Simulation summary

formula, space group, theory, result
Ca2Pd4Ge3Sb, P-4m2, r2SCAN meta-GGA, real relative permittivity (n² − k²) at 633 nm -9.8; absorptive part ε_2 of the complex permittivity for 633 nm light 11
C6H5IO, P21/c, r²SCAN+rVV10, d_NN(C–H) 1.08 Å; shortest C–C bond length 1.39 Å; d_NN(O–I) 2.03 Å